| Formula | Symmetry | Case | Method | Result |
|---|---|---|---|---|
| Cu2InAlSe4 | I-42m | Mg_Cu, at the chemical potential limit most favorable to the defect | r2SCAN with HSE06 band edges | E_f(q = +1, EF = E_VBM) -0.33 eV; E_f(q = 0, EF = E_VBM) 0.84 eV |
| HfAs8O18 | C2/c | Cl_O, Wyckoff site 8f, x = 0.2, y = 0.44, z = 0.56, optimal growth conditions for forming this defect | r2SCAN with HSE06 band edges | E_f(q = +1, EF = E_VBM) -0.24 eV; E_f(q = -1, EF = E_VBM) 4.49 eV |